Computed values

formula & system & method & remark & mean ICOHP per Br–Si bond, added Br with 1 Si neighbours [eV] & ICOBI bond index of the Br–Si bonds, averaged over added Br with Si coordination number 1 \\
\hline
β-Si$_{3}$N$_{4}$(0001) with 6.0 NH$_{2}$ and 6.0 NH per nm², after replacing 4.0 NH$_{2}$ per nm² by Br & A = 1.50 nm² per surface cell & r²SCAN+rVV10 & from a provisional projection & -6.34 & 0.83 \\
bare buckled-dimer Si(100), p(2×2) cell, following HBr adsorption to 6.8 × 10¹⁴ molecules cm⁻² & A = 1.18 nm² per surface cell & r²SCAN+rVV10 & a rebuilt layer, which a real surface needn't reach; from a provisional projection & -6.29 & 0.92 \\